Calculated properties

Compound, Space group, System, Theory, Remark, Result
HfSiO4, I41/amd, "P on Si's site next to interstitial H, charge -1, spin 1/2, about C1 symmetry, nucleus: Hf with 8 O at 2.09 to 2.33 Å, 3.76 Å from the atom with the most spin", DD-PBE0 on HSE06 geometries, this charge is never the stable one, spin density integrated over the atom's Voronoi cell 0.026 electrons
bare AlN(10-10), -, "ordered monolayer of the carboxylic acid C7HF5O2 (R-COOH → RCOO* + H*, R = pentafluorophenyl, H* on a surface anion), 4.32 molecules per nm², 2 per cell", optB88-vdW on rev-vdW-DF2 geometries, this kind of calculation missed its lab check; such changes were mostly too negative, coating-induced vacuum level shift without band bending 0.39 eV
intermediate in the aqueous oxidation of the Si-Si bond of SiHF2-SiH3 (a cluster model of silicon) by H2O2 with NH3, -, "3 further explicit waters, etchant at 1 mol/L, its parts already together, multistep oxidation; at this point: adduct", B3LYP-D4/C-PCM, -, "r(Si–Si_leaving) 2.368 angstrom; d(Si–O) of the new bond 1.794 angstrom; ∠(new bond, bond to LG) 87 °"
hexagonal lanthanum oxide, P-3m1, "pair made of silicon at the lanthanum position and nitrogen at the oxygen position, charge 0, at a 4-fold site of O, C1 but nearly Cs symmetry, local vibrational mode: the 3rd highest of 5", DFT-r2SCAN, "its lab check passed, but had no case like this", mode frequency (harmonic) 765 cm⁻¹; ω_harm (defect ²⁸Si → ³⁰Si) 762 cm⁻¹; harmonic LVM frequency (defect nitrogen as ¹⁵N instead of ¹⁴N) 762 cm⁻¹
rutile tin dioxide, -, "ruthenium at the tin position, charge 0, spin 1, about D2h symmetry, nucleus: Sn with 6 O at 2.06 to 2.07 Å, 3.7 Å from the atom with the most spin, mean of 4 alike", DFT-HSE06, the isotropic part lacks core polarization, smallest-magnitude ¹¹⁹Sn A-tensor principal component 14.2 MHz; A(¹¹⁹Sn) principal value (middle in magnitude) 14.4 MHz; largest-magnitude ¹¹⁹Sn A-tensor principal component 15.7 MHz
amorphous GaZnO_x (Ga/Zn = 5/1), -, "O atom (bonded to 2 Ga and 1 Zn; 3.04 Å from the defect) at interstitial H (charge -1; as a hydroxyl; nearest metals Zn at 2.3 Å, Ga at 2.3 Å, Ga at 2.4 Å, Ga at 2.7 Å and Ga at 3.0 Å)", LAK on r²SCAN geometries, such values missed their lab check; a learned potential made the glass; metals trap two of the electrons; includes a lasting rearrangement of the glass, ¹⁷O quadrupole coupling constant (C_Q) 4.90 MHz
"thermal ALD of NiSi on Ni/Si-terminated NiSi(010) (axes b < a < c) from Ni(dmap)2, then SiCl4, then H2", -, "doses: 10 Pa for 2 s then 100 Pa for 10 s then 100 Pa for 10 s, with 5 s purges, dmap: 1-dimethylamino-2-propoxide", a mean-field microkinetic model on optB88-vdW//rev-vdW-DF2 (worse than guessing on published processes), "this model missed its lab check; growth from the precursor alone may be false; the precursor already loosens a ligand as it lands; the model has no sink for the precursor's carbon, so any that stays limits growth; saturation is unsure, as dense layers rebuild the surface; unlimited, CVD-like growth from an endless supply of gas, off the film's composition, with solid C favoured", net growth per cycle of nickel at a deposition temperature of 200 °C 0.40 atoms/nm²; net growth per cycle of silicon at a deposition temperature of 200 °C 0.00 atoms/nm²; net growth per cycle of nickel at a deposition temperature of 400 °C 710 atoms/nm²; net growth per cycle of silicon at a deposition temperature of 400 °C 0.57 atoms/nm²
wurtzite ZnS with Cd on 25% of the cation sites, -, "stress-free, one quasi-random Zn36Cd12S48 cell", HSE06 on r²SCAN+rVV10 geometries, this method missed its lab check, calculated band gap Eg (counting any defect levels) 3.0 eV
amorphous In-Ga-Zn oxide (In:Ga:Zn = 10:1:1), -, "In atom (bonded to 4 O; 3.36 Å from the defect) at interstitial H (charge +1; as a hydroxyl; nearest metals In at 2.5 Å, In at 2.6 Å, In at 2.6 Å, In at 2.8 Å and In at 3.1 Å)", LAK on r²SCAN geometries, "such values missed their lab check, which had only other elements; a learned potential made the glass; includes a lasting rearrangement of the glass", ¹¹⁵In quadrupolar coupling constant C_Q 305 MHz
beta-gallium oxide, C2/m, "sodium at the gallium position, on the Ga site with 6 O neighbours at a mean 2.00 Å, net spin 0 μB at charge 0 and 1 μB at charge -1", HISS, this method missed its lab check, (0/-1) thermodynamic transition level above the valence band edge 1.84 eV; (0/-1) thermodynamic transition level below the conduction band edge 3.55 eV
aqueous cleavage of the Si-P bond of SiH2(OH)-PH2 (a cluster model of phosphorus-doped silicon) by acid hydrolysis with H3O⁺, -, "3 further explicit waters, etchant at 1 mol/L, direct path with no adduct", DLPNO-CCSD(T)/CBS//B3LYP-D4 plus ωB97M-V/SMD solvation, "this method missed its lab check; probably too high, as the hydronium must stay beside the bond", "ΔGRC relative to isolated reactants (T = 25 °C) 37.0 kJ mol⁻¹; relative Gibbs free energy of transition state 1 (H transfer, 25 °C, separated reactants = 0) 79.4 kJ mol⁻¹; relative Gibbs energy of the intermediate (bond unbroken, 25 °C, separated reactants = 0) 55.2 kJ mol⁻¹; ΔG of the product complex vs. separated reactants (25 °C) -33.2 kJ mol⁻¹"
Sn on Ti's site in amorphous Ti38B25N37, -, mean over sites, DFT-r2SCAN, not checked against measurements; a learned potential made the glass, substitutional formation energy referenced to bulk Sn and bulk Ti 4.77 eV
GaP, F-43m, "recoiling Ga atom, bonded to 4 P, 144-atom cell at 0 K, kicked along [0.27 -0.77 1], 48° from pointing at a bonded neighbour, on a line that passes 0.9 Å from the Ga atom 3.8 Å ahead", r²SCAN molecular dynamics, not checked against measurements; from the kinematics of one head-on collision with a free atom, threshold Xe ion energy for any lasting displacement damage 13.8 eV; E_min of electrons to transfer Ed (any surviving defect) 306 keV
"surface reaction CH3C(CH2)CH2* → CH3C(CH)CH2* + H* over η2-CuAl(001) (Al/Cu termination, b < c < a setting)", -, -, optB88-vdW//rev-vdW-DF2, not checked against measurements, reaction energy with each species adsorbed separately 0.32 eV
ordered Hf0.5Zr0.5O2, Pc, "pair made of a hydrogen interstitial and tungsten at the hafnium position, net spin 1 μB at charge -2 and 0 μB at charge -3, in a metastable form at charge -2", DFT-HSE06, such energies were too low in their lab check, vertical absorption energy for exciting an electron from the defect at charge -3 to the conduction band 1.75 eV
amorphous In-Ga-Zn oxide (In:Ga:Zn = 3:2:1), -, "In atom (with a share of the trapped electrons; neighbours O at 2.10, 2.15, 2.20 and 2.30 Å; nearest metal In at 2.84 Å; 2.21 Å from the defect) at an O vacancy holding one H (charge -1; as H on metal; the missing O was bonded to 1 In, 1 Ga and 1 Zn; nearest metals Zn at 1.9 Å, Ga at 1.9 Å, In at 2.2 Å, Ga at 3.2 Å and In at 3.7 Å)", LAK ΔSCF on r²SCAN geometries, "not checked against measurements; a learned potential made the glass; metals trap two of the electrons, and in HSE06 such forms are almost never as stable as charge +1; without the cell's charged background, about 0.2 eV higher per unit of positive charge", In 3d binding energy relative to the average for indium in the defect-free film -0.41 eV